First-principles data

Q: What does r²SCAN give for a ScCu/GaP (001) Schottky contact?
A: The interface energy E_int is -1.26 J/m².

Task: estimate the r²SCAN+rVV10 with HSE06 band edges result for SiO2 (101) [P41212] grown on WS2 (0001).
Answer: ΔEv (film relative to the substrate) -4.12 eV and ΔEc (film relative to the substrate) 1.93 eV

Task: estimate the r²SCAN+rVV10 result for LaGaO3 (110) covered by Cu2GeTe3 (121) (remark: this method failed a lab check: work of separation).
Answer: separation work 0.77 J/m²

Task: estimate the r²SCAN+rVV10 result for CuScS2 (11-20) covered by δ-NbN (100) (remark: this method failed a lab check: work of separation).
Answer: separation work 1.41 J/m²